First-principles data

When subsurface interstitial P under the Si-terminated tetragonal MoSi2(112) surface (1.2 P atoms/nm², most stable site 2.15 to 4.3 Å deep) is calculated with rev-vdW-DF2 (remark: metastable, as a structure with a displaced host atom lies over 1 eV lower), the vertical offset of P above the highest atoms of the clean substrate is -3.91 Å, the shortest P–Si distance is 2.16 Å, the shortest P–Mo distance is 2.23 Å and the QTAIM charge of P is -1.46 e.
We ran rev-vdW-DF2 on P in place of one Si atom 5.0 Å below the Ni/Si-terminated NiSi(010) surface (axes b < a < c) and found that its vertical offset of P above the highest atoms of the clean substrate is -4.99 Å, its off-site relaxation distance of phosphorus is 0.03 Å, its shortest P–Ni distance is 2.22 Å, its shortest P–Si distance is 2.69 Å, its QTAIM charge of P is -0.23 e and its maximum host-atom displacement Δr_max is 0.06 Å.